First-principles data

Compound; Symmetry; Case; Theory; Minimum B–Ga interatomic distance in charge state -2 [angstrom]; Displacement of B from the lattice site in charge state -2 [angstrom]
zincblende GaSb; F4̄3m; B on the Sb site (B_Sb); HSE06; 2.13; 0.04